Simulation summary

When a neutral vacant Cu site (Va_Cu) in tetragonal AuCuLaGe₂ in I4̄m2 (25-atom host supercell) is calculated with r2SCAN meta-GGA, the mean density of states in a window of roughly ±0.4 eV centred on EF is 0.311 states/eV per atom.
We ran HSE06 hybrid DFT on trigonal Cu₃Ni₃Co₄ in P3m1 (remark: doubtful: the run may have ended in a false, metastable or unconverged electronic or spin state) and found that its mean density of states in a window of roughly ±0.4 eV centred on EF is 0.401 states/eV per atom, its near-EF spin polarization is -45.61 % and its largest local magnetic moment (spin contribution) is 2.146 μ_B.
We ran DFT (PBEsol) on tetragonal Ni₄Co₃Mo (100) in I4/mmm (3.5 Å thin film) (remark: doubtful) and found that its E_surf is 2.74 J m-2.
We ran r2SCAN meta-GGA on hexagonal Al₆Ag₃CuSc₂ in P6̄m2 and found that its mean density of states in a window of roughly ±0.4 eV centred on EF is 0.288 states/eV per atom.